First-principles data

We ran DFT-PBEsol on a single In adatom at an A step (with a square microfacet) of Al(111) (remark: the same calculation in r2SCAN+rVV10 missed its lab check on metal adatoms) and found that its adsorption energy at the base of the step, with respect to an isolated atom (negative means binding) is -3.029 eV.
We ran r2SCAN+rVV10 on a F-on-Sb substitution (FSb) in ordered AlSb₀.₇₅As₀.₂₅ [P4̄3m] (ordered alloy) and found that its d_NN(F–Al) at q = 0 is 1.88 Å, its off-centre displacement of the F atom at charge 0 is 1.40 Å, its d_NN(F–Al) at q = -2 is 1.79 Å and its off-centre displacement of the F atom at charge -2 is 1.36 Å.
We ran r2SCAN+rVV10 on r2SCAN geometries on the recoil ejection of Cl from the surface of α-quartz SiO₂(0001) (9.7 geminal Si–OH per nm²) modified with HCl at 4.2 nm⁻² (kick along the outward normal to the Cl atom, which has no covalent bonds to the surface and lies 1.03 Å below the highest atom, 1.44 nm² cell at 0 K) (remark: not checked against measurements; it's an ion on the surface but leaves neutral, so this includes moving an electron) and found that its energy required to fully detach neutral Cl without re-optimisation of any atomic positions is 5.70 eV.
We ran RPBE//rev-vdW-DF2 on the reaction CCHCHCCCHCHC* → CHCHCCCHCHC* + C* on Ir(100) (remark: not checked against measurements) and found that its energy change of the surface reaction, each species adsorbed on its own is -0.43 eV.
When Ti on Zr's site next to a vacancy of O in monoclinic ZrO2 [P21/c] (charge 0, spin 1, on the O site with 3 Zr at a mean 2.09 Å, about C1 symmetry, nucleus: O with 4 Zr at 2.13 to 2.31 Å, 6.09 Å from the atom with the most spin) is calculated with hybrid DFT (HSE06), the site-projected net spin of p character (PAW sphere) is 0.005 electrons.
When the 84 O atoms in amorphous Ga-Zn-O with Ga:Zn = 1:2 (no defects, quench #7) is calculated with r2SCAN with semicore states (remark: such values missed their lab check; a learned potential made the glass), the site-averaged absolute value of C_Q for ¹⁷O (all O sites) is 3.87 MHz, the mean abs(C_Q) of ¹⁷O (48 sites, O–metal CN = 3) is 4.65 MHz and the mean abs(C_Q) of ¹⁷O (36 sites, O–metal CN = 4) is 2.84 MHz.
We ran HSE06 on r2SCAN geometries on heavily Si-doped InAlP₂ (P-4m2) with 6.25% substitution on the Al sublattice (6.8×10²⁰ cm⁻³) (ordered alloy, neutral dopants in a periodic supercell, undoped r2SCAN lattice parameters, without SOC) (remark: this method missed its lab check) and found that its electron optical mass parallel to c for the rigid-band host at equal carrier concentration is 0.353 m_e and its optical effective mass normal to c of the undoped host at the same electron density in the rigid-band approximation is 0.482 m_e.
When Ta in an interstitial position (Taᵢ) in zircon-type HfSiO₄ is calculated with hybrid DFT (HSE06) (remark: a lower state may be missing; spin-orbit coupling matters here, and is left out; less sure for a partly filled d or f shell; an unsure finite-size correction; the host's gap may be too narrow; this method missed its lab check), the transition level (4+/5+) above E_v is 2.30 eV and the transition level (4+/5+) below E_c is 4.94 eV.
We ran RPBE at r2SCAN's lattice on an Al–N defect pair (Al_Ga–Nᵢ) in GaN (charge +3, C3v symmetry, local vibrational mode: the highest of 6, mainly a stretch of N-N) and found that its harmonic frequency calculated in the 72-atom host supercell with one k-point is 2056 cm⁻¹.
We ran r2SCAN ΔSCF on HSE06 geometries on an O atom (bonded to 3 Al at 1.78 to 1.90 Å; 2.3 Å from the defect's centre; 3.3 Å into the amorphous Al2O3 from the interface at the N face (000-1) of Al0.25Ga0.75N) at an O vacancy (charge 0; 1.7 Å into the amorphous Al2O3 from the interface at the N face (000-1) of Al0.25Ga0.75N) in a stack of Al₂O₃ on (0001)-oriented Al₀.₂₅Ga₀.₇₅N (remark: atoms' shifts narrowly missed their lab check; one small model of the interface; the glass has partly ordered; atoms move off their sites; a bond of the stack has broken) and found that its O 1s binding energy shift relative to the average inside the defect-free amorphous Al₂O₃ is 0.35 eV.
When a P–vacancy defect pair (PSi–VZr) in zircon (ZrSiO₄) (charge 0, spin 1/2, about C1 symmetry, nucleus: P with 4 O at 1.50 to 1.57 Å, part of the defect, 3.28 Å from the atom with the most spin) is calculated with hybrid DFT (HSE06) (remark: this charge is never the stable one; the isotropic part lacks core polarization), the isotropic component of the phosphorus-31 hyperfine tensor is -0.84 MHz and the b(³¹P) (A∥ = a + 2b) is 0.73 MHz.
We ran r2SCAN molecular dynamics on a primary knock-on fluorine atom in AlF₃ (α-AlF₃, CN = 2 (Al), 176 atoms, 0 K, knock-on ~3° from [112̄0], 39° from the closest bond, miss distance 0.2 Å to the F atom 4.8 Å in front, one MD run with 22.6 eV PKA energy) and found that its distance of the primary knock-on atom (PKA) from its initial position at 2.97 fs is 0.44 Å, its distance of the primary knock-on atom (PKA) from its initial position at 4.46 fs is 0.65 Å, its distance of the primary knock-on atom (PKA) from its initial position at 6 fs is 0.85 Å, its distance of the primary knock-on atom (PKA) from its initial position at 9.4 fs is 1.21 Å, its distance of the primary knock-on atom (PKA) from its initial position at 13.51 fs is 1.53 Å and its distance of the primary knock-on atom (PKA) from its initial position at 19.87 fs is 1.89 Å.